First-principles data

r²SCAN gives trigonal AgCu (11-20) (P3m1, No. 156) (t_film = 5.5 Å) an electronic density of states near the Fermi level (within about 0.2 eV) of 0.343 states/eV per atom. GGA-PBE gives orthorhombic ordered Ga0.5Al0.5N (100) (Pmn21, No. 31) (t_film = 7.9 Å) an ionization potential of 5.7 eV. r²SCAN predicts that tetragonal cadmium selenochromite (I41/amd, No. 141) has a maximum site-projected spin moment of 3.167 μB. HSE06@PBE gives rock salt caesium fluoride (110) (Fm-3m, No. 225) (t_film = 12.6 Å) a calculated band-gap energy of 6.2 eV. Measurements on bulk CsF (rocksalt, Fm-3m) find a band gap of 9.9 eV. GGA-PBE predicts that orthorhombic CoNiB2 (Pmc21, No. 26) has a formation energy per atom of -0.3 eV per atom. GGA-PBE gives a neutral Li-on-Fe antisite in LiFeP (P4/nmm) (24-atom cell) (remark: doubtful: the average over energy may be far from the value at the Fermi level itself, and can even change the other way) an electronic density of states near the Fermi level (within about 0.4 eV) of 0.467 states/eV per atom. GGA-PBE predicts that TiCoGe (P-62m) has an average volume per atom of 14 Å^3/atom. GGA-PBEsol predicts that v_Si× (next to 2 Pt, 4 Si and 4 Zr) in orthorhombic ZrPtSi2 (Pmc21, No. 26) (32 atoms/cell) has an average outward relaxation of the first-neighbor shell around the defect of -0.024 Å and a maximum change in position of a host atom of 0.090 Å. GGA-PBE predicts that trigonal barium silicide (11-20) (P-3m1, No. 164) (t_film = 8.2 Å) has an electronic density of states near the Fermi level (within about 0.2 eV) of 0.332 states/eV per atom. PBE+D3(BJ) gives v_S× (site 2 of 2) in trigonal GeSSe (P3m1, No. 156) (24-atom host supercell, chemical potentials taken from the elemental phases) a formation energy of 1.2 eV. GGA-PBE predicts that tetragonal ordered BaZr0.5Hf0.5O3 (P4/mmm, No. 123) has an a-axis lattice constant of 4.219 Å and a length of lattice vector c of 8.438 Å. GGA-PBE predicts that the (010) surface of MgSb2 (P21/m) (10.1 Å film) has a surface energy σ of 0.4 J/m2. CHGNet 0.3.0 (machine-learned potential) predicts that ilmenite sodium metaantimonate (11-20) (t_film = 10.7 Å) has a surface energy σ of 0.8 J/m2. MACE-MPA-0 (machine-learned potential) gives monoclinic MnVAlB2 (C2/m, No. 12) an aggregate shear-wave velocity VS of 5.085 km/s and a Debye temperature from elastic constants of 789.7 K. GGA-PBE gives cubic ordered Mg0.75Zn0.25Te (P-43m, No. 215) an average volume per atom of 33 Å^3/atom. PW91 predicts that orthorhombic HfGeSn2O8 (Immm, No. 71) has a hole effective mass (harmonic mean over directions) of 1.708 m_0 and a maximum zone-centre vibrational frequency of the computational cell of 776.0 1/cm. GGA-PBE gives cubic HfW (110) (Pm-3m, No. 221) (t_film = 7.0 Å) an electronic density of states near the Fermi level (within about 0.2 eV) of 1.338 states/eV per atom. PET-OMat-S (machine-learned potential) predicts that orthorhombic TiAlAs (Fdd2, No. 43) (remark: without LO-TO splitting) has a highest Γ-point phonon frequency of 360 1/cm. r2SCAN+D3(BJ) predicts that a 2D slab of beta-gallium monosulfide (P63/mmc, No. 194) (3L) has a hole effective mass (harmonic mean over directions) of 4.213 m_0. vdW-DF-C09 predicts that monoclinic RuCo4 (001) (C2/m, No. 12) (t_film = 5.3 Å) has a calculated band-gap energy of 0.0 eV. GGA-PBE gives orthorhombic Ga2AlAs3 (100) (Imm2, No. 44) (t_film = 10.2 Å) an E_vac − E_CBM of 4.2 eV. r²SCAN predicts that B20 manganese silicide (001) (P213, No. 198) (t_film = 8.9 Å) has a magnetic moment of 1.1 Bohr magnetons per atom. GFN1-xTB (tight binding) predicts that Al3InP2As2 (Fmm2) has an In2PAs–Al2PAs mixing energy (P-4m2 endmembers as reference) of -173.3 meV atom⁻¹. GGA-PBEsol gives hexagonal Ni2AsI (11-20) (P-6m2, No. 187) (t_film = 7.5 Å) a vacuum work function of 4.7 eV. PET-OMat-S (machine-learned potential) gives trigonal Al6Co2Ni (P-31m, No. 162) a bulk modulus of 115 GPa. PBE+D3(BJ) predicts that As_Se (next to 3 Mo) in hexagonal TaMoSe4 (P-6m2, No. 187) (1 in every 16 substituted) has an electronic density of states near the Fermi level (within about 0.4 eV) of 0.453 states/eV per atom. HSE06@PBE predicts that monoclinic ordered In0.5Ga0.5Se0.75Te0.25 (Pm, No. 6) has a calculated band-gap energy of 0.9 eV. LAK predicts that v_N× (next to 3 Al and 1 In) in trigonal In2AlN3 (P3m1, No. 156) (24 atoms/cell) (remark: doubtful: the moment doesn't fit the electron count, so bands are partly filled on this k-mesh) has a net spin magnetic moment per cell of 0.754 μB and a maximum site-projected spin moment of 0.045 μB. GGA-PBE gives O_i× in NiAs-type PtSn (P63/mmc, No. 194) (32 atoms/cell) an electronic density of states near the Fermi level (within about 0.4 eV) of 0.377 states/eV per atom. rSCAN predicts that v_N× in hexagonal zirconium(III) nitride (P63/mmc, No. 194) (biaxially strained by +1.5% in the (0001) plane, supercell of 36 atoms, zirconium-rich) (remark: doubtful: it includes the strain energy of another functional's geometry) has a formation energy of -0.3 eV. r²SCAN predicts that v_Se× in a sheet of WSSe (36-atom host supercell, chemical potentials taken from the elemental phases) has a formation energy of 2.6 eV. PET-MAD-S 1.6 (machine-learned potential) gives monoclinic ordered GaP0.8As0.2 (Cm, No. 8) an average volume per atom of 21 Å^3/atom.